DFT results

optPBE-vdW run on Cs₅HF₄(110) slab (I4/m), t_film = 13.4 Å finished: computed minimum vertical band gap = 2.408 eV
HSE06 run on InAgSeTe(11-20) slab (R3m), t_film = 4.4 Å finished: computed minimum vertical band gap = 2.555 eV
HISS+SOC run on In5AsSb4 (I-4), (100) surface, 10.2 Å film (remark: doubtful: the cells may differ in a second way, such as a distortion that only some of them made, so their differences needn't come from the stated change) finished: computed minimum vertical band gap = 1.398 eV
HSE06 run on ordered Si₀.₅Sn₀.₅(001) slab (Fmmm), H-passivated thin film, t = 11.0 Å finished: computed minimum vertical band gap = 0.498 eV
HSE06@PBE run on Ge₂Si (I4₁/amd) finished: computed minimum vertical band gap = 1.019 eV
HSE06+D3 run on BiScSb₂Se₆ (Cm), two-dimensional (2D) nanosheet, layer count 2 finished: computed minimum vertical band gap = 1.157 eV, harmonic mean of the directional hole effective masses = 0.914 m_0
HISS run on BiLaO₄, (001)-oriented slab, ≈10-Å-thick layer with the outermost O substituted by S, indices in the ordered crystal's lattice basis finished: computed minimum vertical band gap = 1.710 eV
HSE06 run on Cs₂SiH₆(110) slab (Fm-3m), t_film = 11.8 Å finished: computed minimum vertical band gap = 3.292 eV
r2SCAN run on bismuth oxyselenide (Bi₂O₂Se) (C2/c), (001) surface, t_film = 8.6 Å finished: computed minimum vertical band gap = 2.340 eV
HSEsol run on CaCdI4 (C2/m), sheet, 2 layers finished: computed minimum vertical band gap = 3.466 eV, harmonic mean of the directional hole effective masses = 0.990 m_0
rev-vdW-DF2 run on ZrSe₂Cl₂ (C2/m), two-dimensional (2D) nanosheet, layer count 2 finished: computed minimum vertical band gap = 1.162 eV
HSE06+D3 run on SnHf₂S₆ (P-31m), two-dimensional (2D) nanosheet, layer count 2 finished: computed minimum vertical band gap = 2.061 eV, harmonic mean of the directional hole effective masses = 0.341 m_0
r2SCAN run on indium orthoniobate (InNbO₄) (C2/m) finished: computed minimum vertical band gap = 4.306 eV
r2SCAN+D3(BJ) run on Ti₂Se₃(010) slab (P2₁/m), t_film = 5.3 Å (remark: doubtful: the gap is so narrow that the bands may be crossed or inverted) finished: computed minimum vertical band gap = 0.156 eV
HISS run on ordered AlP₀.₂₅As₀.₇₅(11-20) slab (P3m1), t_film = 9.9 Å finished: computed minimum vertical band gap = 2.779 eV
HSE06 run on HgAgRbSe₂(010) slab (C2/m), t_film = 6.6 Å finished: computed minimum vertical band gap = 1.924 eV